Calculated properties

tetragonal Cu2InGaSe4 (I-4, No. 82); r2SCAN; formation energy: -0.56 eV per atom
chalcopyrite lithium gallium telluride; r2SCAN; lattice thermal conductivity along a at 300 K by the Boltzmann equation in r2SCAN: 5.75 W/(m K); lattice thermal conductivity along b at 300 K by the Boltzmann equation in r2SCAN: 5.75 W/(m K); lattice thermal conductivity along c at 300 K by the Boltzmann equation in r2SCAN: 8.11 W/(m K); free path beyond which half of the heat is carried at 300 K by the Boltzmann equation in r2SCAN: 130.3 nm; mean lattice thermal conductivity with one isotope of each element at 300 K by the Boltzmann equation in r2SCAN: 6.75 W/(m K); share of the heat-carrying phonons' scattering that is by four-phonon collisions at 300 K by the Boltzmann equation in r2SCAN: 19.3 %
tetragonal Pd5Cd2In (I4/mmm, No. 139); r2SCAN; resistivity at 300 K of a square wire 8 nm wide in r2SCAN, with any correction for spin-orbit coupling: 19.1 μΩ cm; Drude lifetime of the electrons at 300 K: 26.6 fs; phonon-limited resistivity at 77 K by Ziman's formula in r2SCAN, with any correction for spin-orbit coupling: 1.22 μΩ cm; plasma energy in r2SCAN: 5.40 eV; rise of the phonon-limited resistivity with temperature at 300 K in r2SCAN, with any correction for spin-orbit coupling: 0.348 % per K; ratio of the highest to the lowest resistivity by direction in r2SCAN, with any correction for spin-orbit coupling: 1.39
orthorhombic ZnIn2SnO6 (Ibca, No. 73), temperature: 300; HSE06; lattice thermal conductivity along c at 300 K by the Boltzmann equation in HSE06: 5.34 W/(m K)
orthorhombic Zn2BeO3 (Cmc21, No. 36); HSE06 with spin-orbit coupling where it matters, at 300 K; density-of-states mass of the holes in HSE06: 2.34 mₑ; density-of-states mass of the electrons in HSE06: 0.34 mₑ
tetragonal La3Si2 (P4/mbm, No. 127); r²SCAN+rVV10; shear modulus: 32 GPa; Young's modulus: 82 GPa
monoclinic Th5As4Te (C2/m, No. 12); r²SCAN+rVV10, from the Fermi surface; mean plasma frequency: 3.91 eV
orthorhombic AgCd2GaS4 (Pmn21, No. 31); r2SCAN; density: 4.69 g/cm³; energy above competing phases: -1 meV/atom; cohesive energy: 3.18 eV/atom [measured: density 4.7557 g/cm³ (orthorhombic, X-ray density)]